We ran RPBE//rev-vdW-DF2 on the decomposition of chemisorbed or physisorbed CH3CH(CH2)CH3 to surface-bound CH3CH(CH2)CH2 and H on Al/Ir-terminated IrAl(110) and found that its barrier height from the adsorbed reactant to the transition state is 0.61 eV.
We ran RPBE//rev-vdW-DF2 on the reaction SiN(C(CH3)(NCH(CH3)2))(CH(CH3)2)* → iPr-amd* + Si* on Ni/Si-terminated NiSi(111) (iPr-amd: N,N'-diisopropylacetamidinate) (remark: the barrier may be too low, as DFT didn't follow the whole path) and found that its barrier height from the adsorbed reactant to the transition state is 0.91 eV.
When Al(CH3)2Cl* → Al(CH3)Cl* + CH3* on Rh(111) is calculated with RPBE//rev-vdW-DF2 (remark: it probably has a faster way to split), the barrier height from the adsorbed reactant to the transition state is 0.04 eV and the transition-state energy relative to the gas-phase reactant is -0.62 eV.
When the reaction Si(CH3)(OC(CH3)(CHC(CH3)(O)))* → SiOC(CH3)(CHC(CH3)(O))* + CH3* on Ru(0001) is calculated with rev-vdW-DF2 (remark: this method missed its lab check), the barrier height from the adsorbed reactant to the transition state is 1.42 eV.
We ran optB88-vdW//rev-vdW-DF2 on CHC(CF3)O* → CF3CO* + CH* on Ir(211) (remark: the same calculation in rev-vdW-DF2 missed its lab check) and found that its barrier height from the adsorbed reactant to the transition state is 0.96 eV.
When the Al(CH3)I2* fragmentation step giving AlI2* + CH3* on a θ-CuAl2(001) slab terminated by Al is calculated with r²SCAN+rVV10//rev-vdW-DF2 (remark: the same calculation in rev-vdW-DF2 missed its lab check), the barrier height from the adsorbed reactant to the transition state is 0.58 eV and the transition-state energy relative to the gas-phase reactant is -1.32 eV.
When CCCCC* dissociation into CCC* and C2* on the Al/Sc-terminated Al3Sc(111) surface is calculated with rev-vdW-DF2 (remark: this method missed its lab check; the surface itself rearranges), the barrier height from the adsorbed reactant to the transition state is 1.28 eV.
When the H-transfer step from adsorbed CH3NH2 to the Mo(321) surface, CH3NH2* → CH2NH2* + H* is calculated with r²SCAN+rVV10//rev-vdW-DF2 (remark: the same calculation in rev-vdW-DF2 missed its lab check), the barrier height from the adsorbed reactant to the transition state is 0.63 eV and the transition-state energy relative to the gas-phase reactant is -0.86 eV.
We ran r²SCAN+rVV10//rev-vdW-DF2 on loss of one Br atom from adsorbed Al(CH3)2BrCl to the surface, forming Al(CH3)2Cl* and Br*, on Al-terminated Al3Ti(110) (remark: the same calculation in rev-vdW-DF2 missed its lab check) and found that its barrier height from the adsorbed reactant to the transition state is 0.53 eV.
When the reaction Al(CH3CH(CH2)CH3)(iPr-amd)* → Al(iPr-amd)* + CH3CH(CH2)CH3* on Al/Co-terminated CoAl(110) (iPr-amd: N,N'-diisopropylacetamidinate) is calculated with rev-vdW-DF2 (remark: this method missed its lab check), the barrier height from the adsorbed reactant to the transition state is 0.10 eV.
When SiH3* → SiH2* + H* on C49 TiSi2(021) (Si-terminated, a < c < b setting) is calculated with r²SCAN+rVV10//rev-vdW-DF2 (remark: the same calculation in rev-vdW-DF2 missed its lab check), the barrier height from the adsorbed reactant to the transition state is 0.63 eV.
When the CNH* → CN* + H* step on the Si-terminated IrSi(011) slab (axes b < a < c) is calculated with RPBE//rev-vdW-DF2, the barrier height from the adsorbed reactant to the transition state is 1.33 eV.
When CH3NH2* dissociation to CH3* + NH2* on Al3Ta(110)-Al is calculated with r²SCAN+rVV10//rev-vdW-DF2 (remark: the same calculation in rev-vdW-DF2 missed its lab check), the barrier height from the adsorbed reactant to the transition state is 1.88 eV and the transition-state energy relative to the gas-phase reactant is 0.69 eV.
When the reaction C2H2(a) → CHC(a) + H(a) on δ-Ni2Si(100), Ni termination, b < a < c axis convention is calculated with optB88-vdW//rev-vdW-DF2 (remark: the same calculation in rev-vdW-DF2 missed its lab check), the barrier height from the adsorbed reactant to the transition state is 1.15 eV and the transition-state energy relative to the gas-phase reactant is -0.82 eV.
When the F-transfer step from adsorbed AlF3 to the W(110) surface, AlF3* → AlF2* + F* is calculated with RPBE//rev-vdW-DF2, the barrier height from the adsorbed reactant to the transition state is 0.63 eV and the transition-state energy relative to the gas-phase reactant is -0.68 eV.
We ran r²SCAN+rVV10//rev-vdW-DF2 on the reaction SiCl3N(CH3)2* → SiCl2N(CH3)2* + Cl* on Si-terminated MnP-type RhSi(011) (axes b < a < c) (remark: the same calculation in rev-vdW-DF2 missed its lab check) and found that its barrier height from the adsorbed reactant to the transition state is 0.49 eV and its transition-state energy relative to the gas-phase reactant is -0.69 eV.
We ran r²SCAN+rVV10//rev-vdW-DF2 on the reaction Co(CH3NC(CH3)NCH2)* → Co* + CH3NC(CH3)NCH2* on Co/Si-terminated CoSi(100) (remark: the same calculation in rev-vdW-DF2 missed its lab check; the energy of spin polarization is rev-vdW-DF2's; the slab's lower magnetic state isn't used) and found that its barrier height from the adsorbed reactant to the transition state is 0.95 eV.
We ran optB88-vdW//rev-vdW-DF2 on loss of one H atom from adsorbed SiH2F to the surface, forming SiHF* and H*, on Si-terminated TaSi2(10-12) (remark: the same calculation in rev-vdW-DF2 missed its lab check; the surface itself rearranges) and found that its barrier height from the adsorbed reactant to the transition state is 0.27 eV.
We ran optB88-vdW//rev-vdW-DF2 on the reaction CH2CHCH2* → CH2CHCH* + H* on Co(0001) (remark: the same calculation in rev-vdW-DF2 missed its lab check) and found that its barrier height from the adsorbed reactant to the transition state is 0.55 eV.
We ran r²SCAN+rVV10//rev-vdW-DF2 on loss of one O atom from adsorbed CH3C(C)O to the surface, forming CH3CC* and O*, on Al-terminated RuAl(100) (remark: the same calculation in rev-vdW-DF2 missed its lab check) and found that its barrier height from the adsorbed reactant to the transition state is 1.63 eV.
When the reaction TiCpCl* → Ti(Cp)* + Cl* on Si-terminated TiSi(210) (axes b < c < a) is calculated with rev-vdW-DF2 (remark: this method missed its lab check), the barrier height from the adsorbed reactant to the transition state is 1.02 eV.
We ran rev-vdW-DF2 on the decomposition of chemisorbed or physisorbed AlF2I to surface-bound AlFI and F on Al/Ni-terminated NiAl(110) (remark: this method missed its lab check; a bond is so stretched that an adsorbate may be little more than its pieces; the top lies below the separated reactants or products) and found that its barrier height from the adsorbed reactant to the transition state is 0.78 eV.
We ran rev-vdW-DF2 on the reaction AlH(CH3)I* → AlH(CH3)* + I* on Al-terminated γ-TiAl(110) (remark: this method missed its lab check) and found that its barrier height from the adsorbed reactant to the transition state is 0.05 eV and its transition-state energy relative to the gas-phase reactant is -1.85 eV.
When loss of one H atom from adsorbed SiHF to the surface, forming SiF* and H*, on Si-terminated NbSi2(10-12) is calculated with rev-vdW-DF2 (remark: this method missed its lab check; the surface itself rearranges), the barrier height from the adsorbed reactant to the transition state is 0.11 eV.
When the reaction CHNCH* → HCN* + CH* on Si-terminated tetragonal MoSi2(112) is calculated with r²SCAN+rVV10//rev-vdW-DF2 (remark: the same calculation in rev-vdW-DF2 missed its lab check; the surface itself rearranges), the barrier height from the adsorbed reactant to the transition state is 1.19 eV.
We ran RPBE//rev-vdW-DF2 on the reaction Rh(C2H4)(Cp)* → Rh(C2H4)* + (Cp)* on Al/Rh-terminated RhAl(110) and found that its barrier height from the adsorbed reactant to the transition state is 0.27 eV.
We ran optB88-vdW//rev-vdW-DF2 on the reaction MeCpH* → (MeCp)* + H* on Sc/Si-terminated ScSi(010) (axes c < a < b) (MeCpH: 1-methylcyclopentadiene) (remark: the same calculation in rev-vdW-DF2 missed its lab check) and found that its barrier height from the adsorbed reactant to the transition state is 0.25 eV and its transition-state energy relative to the gas-phase reactant is -1.32 eV.
We ran rev-vdW-DF2 on the decomposition of chemisorbed or physisorbed C2H5 to surface-bound CH3CH and H on Si/Ti-terminated Ti5Si3(0001) (remark: this method missed its lab check; the program warned about an electronic state; the barrier may be too low, as DFT didn't follow the whole path) and found that its barrier height from the adsorbed reactant to the transition state is 0.97 eV.